{"formula": "{Ca6Lu6}[Al5Zr3](Al9Si3)O48:Ce", "xc": "ΔSCF with PBEsol", "hν_em [eV]": 2.640}